First-principles data

Q: What does HSE06 give for Na₂Si₂O₅ (Ccc2, #37)?
A: The magnetization M is 0.00 Bohr magnetons per atom.

Task: estimate the PBEsol result for Ti₅Al₃C (P6₃/mcm, #193) (wavelength: 633, thickness: 10).
Answer: CIELAB b* 7, chroma √(a*² + b*²) 8, solar absorptivity of a planar surface 42 %, T_vis (daylight, 10 nm thick film) 23 %, hyperbolic bandwidth 0.00 eV and variation of reflectance R with polarisation at 633 nm 10 points

Q: What does r²SCANh give for SbAsSe₃ (P2₁/c, #14)?
A: The magnetization M is 0.00 Bohr magnetons per atom.

Task: estimate the r²SCAN result for Dy₂ZrN₃ (P3̄m1, #164).
Answer: ρ(300 K) for 8 nm × 8 nm wire (r2SCAN, SOC-corrected where applicable) 35.6 micro-ohm cm, τ_Drude (300 K, r2SCAN, SOC-corrected where applicable) 10.4 fs, ρph(77 K) from Ziman's formula (r2SCAN, with any SOC correction) 1.42 micro-ohm cm, unscreened plasma frequency (r2SCAN, spin-orbit corrected where applicable) 4.87 eV, phonon-limited TCR at 300 K (r2SCAN, including any SOC correction) 0.460 % per K and maximum-to-minimum directional resistivity ratio 1.58

Task: estimate the r²SCAN result for Rb₂Ag₂Zn (Immm, #71).
Answer: magnetization M 0.00 Bohr magnetons per atom

Task: estimate the AMSET (on r²SCAN's bands) result for CaAl₂O₄ (P2₁, #4) (wavelength: 193, thickness: 2000, diameter: 80, bias: 5, gap: HSE06, bands: semilocal).
Answer: μe in the photodiode 32.6 cm2/V·s and hole mobility in the photodiode 0.8 cm2/V·s

Q: What does r²SCAN+rVV10 give for HgGa₄As₄S (R3m, #160)?
A: The ρ is 5.85 g cm⁻³, the formation energy ΔEcp relative to the most competing phases is 16 meV atom⁻¹ and the E_coh is 3.22 eV per atom.

Task: estimate the HSE06 result for zinc-blende CdSe.
Answer: E_form -0.76 eV per atom
Measurements on CdSe (α (hexagonal), P63mc) find a formation enthalpy of -136 kJ/mol (298 K).

Q: What does r²SCAN give for Ag₃Au₂Sn (R32, #155)?
A: The E_form is -0.03 eV per atom.

Task: estimate the r²SCAN result for Dy₂Cr₂Fe₁₂Al₃(011̄2) (R3̄m, #166).
Answer: surface energy σ 1.78 J m-2

Task: estimate the r²SCAN result for Sr₆GaN₅ (P6₃/mcm, #193).
Answer: ρ 4.41 g cm⁻³, formation energy ΔEcp relative to the most competing phases -10 meV atom⁻¹ and E_coh 3.89 eV per atom

Q: What does G0W0 with spin-orbit coupling give for Hg₂Cd₂ZnTe₅ (I4̄m2, #119)?
A: The theoretical E_gap is 0.65 eV.

Task: estimate the r²SCAN, from the optical spectrum result for La2Ni4CuSb3 (P-4m2).
Answer: free-carrier plasma frequency ωp 3.17 eV

Task: estimate the HSE06 result for SiSeS (P2₁/c, #14).
Answer: theoretical Eg (direct) 3.59 eV

Task: estimate the r²SCAN+rVV10 result for ordered Mg₀.₅Hg₀.₅S (P4̄m2, #115).
Answer: highest principal lattice thermal conductivity (LTC) at 300 K from an r2SCAN phonon BTE calculation 2.77 W m⁻¹ K⁻¹

Q: What does r²SCAN give for ZrCoBi (F4̄3m, #216)?
A: The K0 is 131 GPa.

Q: What does r²SCAN+rVV10 with the gap of HSE06, with independent particles give for MgInGaS₄ (I4̄, #82)?
A: The maximum refractive index over all polarization directions at a wavelength of 1550 nm is 2.27.

Q: What does r²SCAN+rVV10 give for Hg₂SnSiAs₄(121) (I4̄, #82)?
A: The surface energy σ is 0.66 J m-2.

Task: estimate the r²SCAN+rVV10 result for the (0001) surface of Sb2AsTe (P-3m1).
Answer: work function Φ 4.12 eV

Q: What does r²SCAN+U, with HSE06's ε∞ give for Na₂FeAlSi₄O₁₂ (C2, #5)?
A: The max. k_t² is 0.0 %, the maximum longitudinal piezoelectric voltage coefficient is 7.3 mV m/N, the (e31,f²/ε)_max is 0.3 GPa and the max. thickness-shear k² is 0.1 %.

Task: estimate the HSEsol result for ZnInGaO₄ (R3m, #160).
Answer: theoretical Eg (direct) 3.06 eV, ρ 6.56 g cm⁻³ and formation energy ΔEcp relative to the most competing phases 24 meV atom⁻¹
Experimentally, ZnInGaO4 (R-3m) has a band gap of 3.5 eV (single crystal) and a density of 6.1 g/cm³ (single crystal, epitaxial film, X-ray reflectivity).

Task: estimate the r²SCAN with independent particles and HSE06's gap, at 589 nm result for hexagonal YGaO3 (P63cm).
Answer: double refraction at 589 nm (if that is longer than the direct-gap wavelength) 0.008 and index of refraction at λ = 589 nm (if hν is below the direct bandgap) 1.94

Task: estimate the r²SCAN+rVV10 result for AcHg₂In (Cmcm, #63).
Answer: ρ 11.17 g cm⁻³, formation energy ΔEcp relative to the most competing phases 36 meV atom⁻¹, E_coh 2.51 eV per atom and DOS at the Fermi level 0.50 per eV per atom

Task: estimate the r²SCAN result for kagome FeSn (P6/mmm).
Answer: TD-DFT optical penetration depth δp at λ = 30.4 nm 20.2 nm, TD-DFT optical penetration depth δp at λ = 58.4 nm 25.4 nm, TD-DFT reflectivity R at λ = 30.4 nm 0.36 % and TD-DFT reflectivity R at λ = 58.4 nm 2.2 %